Within a switching path (energies and Berry phases in r2SCAN+U), rhombohedral zinc molybdenum oxide Zn3MoO6 (R3) is found to have an intrinsic coercive electric field Ec of 7.1 MV/cm. wurtzite AlN (P63mc) was studied in a switching path (energies and Berry phases in r2SCAN), where its intrinsic coercive electric field Ec equals 37.7 MV/cm. Within a switching path (energies and Berry phases in r2SCAN+rVV10), triclinic Cu3Cd6In3Sn2S14 (P1) is found to have an intrinsic coercive electric field Ec of 31.3 MV/cm. Within a switching path (energies and Berry phases in r2SCAN), orthorhombic rubidium bismuth fluoride RbBiF4 (Ama2) is found to have an intrinsic coercive electric field Ec of 14.8 MV/cm. RbSnF3 (Pnma) was studied in a symmetry test for polarity (on r2SCAN's structure), where its intrinsic coercive electric field Ec equals 0 MV/cm. monoclinic zinc metatitanate (C2/m) was studied in a symmetry test for polarity (on r2SCAN's structure), where its intrinsic coercive electric field Ec equals 0 MV/cm.